[DFT (r2SCAN)] HfMoSi₂C₄ (space group P3m1, No. 156): formation energy = -0.02 eV per atom